DFT results

## freestanding ($\bar{1}$01)-oriented monoclinic Hf$_{0.5}$Zr$_{0.5}$O$_{2}$ (P21/c) thin film with a thickness of 8 cation layers, 3 HCl adsorbed on each side of the slab per 35 Å² cell, alternating Hf and Zr cation planes
r2SCAN+rVV10 results
remark: not checked against measurements
surface stress along the 5.21 Å cell edge (tensile positive): 0.31 N/m
surface stress perpendicular to the 5.21 Å cell edge (tensile positive): -3.56 N/m
magnitude of the surface shear stress along the 5.21 Å cell edge: 0.02 N/m